Simulation summary

At the MACE-MPA-0+D3(BJ) (machine-learned potential) level, cubic In₄ZnCdO₈ [F4̄3m] (remark: without LO-TO splitting) shows a highest optical phonon frequency at Γ of 613 cm-1. According to LAK, monoclinic Si₈C₅Ge₃ [Cm] has a near-Fermi-level density of states (DOS, window half-width ≈ 0.4 eV) of 0.074 states/eV per atom. At the DFT (LDA) level, monoclinic Pt₂CoFeB₄ [Pm] (-0.8% biaxial strain in the (100) plane) (remark: doubtful: the average over energy may be far from the value at the Fermi level itself, and can even change the other way) shows a near-Fermi-level density of states (DOS, window half-width ≈ 0.2 eV) of 0.233 states/eV per atom. According to DFT-HSE06, monoclinic AlScYN₃ [Cm] (+2% uniaxial strain along [010]) has a calculated smallest valence-to-conduction band gap at the same k-point of 2.016 eV. At the DFT-r2SCAN level, tetragonal AgCoTbB₂ [I4̄m2] shows a near-Fermi-level density of states (DOS, window half-width ≈ 0.2 eV) of 0.631 states/eV per atom, a spin polarization near the Fermi level of -32.42 % and a max. atomic spin moment ms of 5.965 μ_B. According to DFT-PBE, orthorhombic Zr₂PbBaO₆ [Pmm2] (remark: doubtful) has a hole conductivity effective mass (directional harmonic mean) of 1.721 m₀. At the DFT-PBE level, tetragonal Nb₂LaAgO₇ [I4̄m2] (at 2.5 GPa) shows a calculated Eg of 0.70 eV. At the PET-OMAD-S (machine-learned potential) level, hexagonal ordered Co₂Si₀.₂₅Ge₀.₇₅ [P6̄m2] shows an atomic volume of 10.9 Å^3/atom. According to DFT-PBE, hexagonal ZrHfCN [P6̄m2] (-3% biaxial strain in the (0001) plane) has a unit-cell edge length a of 3.126 Å, a lattice parameter c of 11.18 Å, a mass density of 10.38 g/cc, a mean nearest-neighbor separation of 2.256 Å, a minimum first-shell distance around C of 2.235 Å and a longest C–neighbour distance in the first coordination sphere of 2.310 Å. According to DFT-PBE, orthorhombic Al₂CuRu [Cmmm] has a calculated Eg of 0.00 eV. At the rev-vdW-DF2 level, CrMoO6 [P21/m] shows a heat of formation of -1.87 eV atom⁻¹. According to DFT-PBE, tetragonal CuRuWTi [P4mm] has an atomic volume of 14.6 Å^3/atom. At the DFT-r2SCAN level, rhombohedral NbLiSe₃ [R3̄c] (at 1 GPa) shows a unit-cell edge length a of 6.744 Å, a lattice parameter c of 16.96 Å, a mass density of 5.022 g/cc, a mean nearest-neighbor separation of 2.515 Å, a minimum first-shell distance around Li of 2.505 Å and a longest Li–neighbour distance in the first coordination sphere of 2.505 Å. According to PBEsol+D3(BJ), hexagonal Ba₂CsPI₂ [P6̄m2] (remark: doubtful) has a hole conductivity effective mass (directional harmonic mean) of 2.255 m₀. According to DFT-r2SCAN, Ga3B2N5 [I-4m2] (+4.5% shear strain between [001] and [110]) has a hole conductivity effective mass (directional harmonic mean) of 0.517 m₀, a strain energy Es of 10.62 meV/atom and a stress in shear of 8.404 GPa. According to optB88-vdW, palmierite-type Ba3Nb2O8 [R-3m] (+5.4% shear strain between [0001] and [1-100]) has a calculated smallest valence-to-conduction band gap at the same k-point of 4.844 eV. At the HSE06@PBE level, trigonal ordered In₀.₂₅Ga₀.₇₅S [P3m1] (on the lattice of InGa3Se4) shows a calculated smallest valence-to-conduction band gap at the same k-point of 1.360 eV. At the DFT-PBE level, trigonal PtPdCo [P3m1] shows an atomic volume of 14.2 Å^3/atom. According to GFN1-xTB (tight binding), B2NP [Cmm2] (at 6 GPa) (remark: without LO-TO splitting) has a highest optical phonon frequency at Γ of 1219 cm-1. According to MACE-MPA-0 (machine-learned potential), orthorhombic WSi₃O₈ [Pmm2] has a K0 of 253 GPa. At the DFT-r2SCAN level, hexagonal Sn₄Li₉ [P6₃/mmc] (+1.6% biaxial strain in the (0001) plane) shows a near-Fermi-level density of states (DOS, window half-width ≈ 0.4 eV) of 0.219 states/eV per atom. According to HSE06@PBE, CaSrO4 [I422] (+3% uniaxial strain along [001], other dimensions held) has a calculated Eg of 4.63 eV. According to rev-vdW-DF2, FeCl2 [R-3m] has a unit-cell edge length a of 3.471 Å, a lattice parameter c of 17.54 Å, a mass density of 3.451 g/cc, a mean nearest-neighbor separation of 2.449 Å and a shortest Fe nearest-neighbor distance of 2.449 Å. In the lab, it shows a = 3.579 Å (CdCl2 type) and a density of 3.212 g/cm³ (lawrencite, X-ray). According to PBE+U, LiCaCrF6 [P-31c] has a heat of formation of -3.52 eV atom⁻¹.